DFT results

We ran r²SCAN on O vacancy close to the In0.5Ga0.5As(110)/Al2O3 interface (3.3 Å into the amorphous Al2O3 from interface 2, the lower (110) face of In0.5Ga0.5As against Al2O3, at a site bonded to 3 Al) (remark: one site in one model; shallow levels aren't counted) and found that its thermodynamically stable charge state for all Fermi levels in the In0.5Ga0.5As gap is 0.00 e.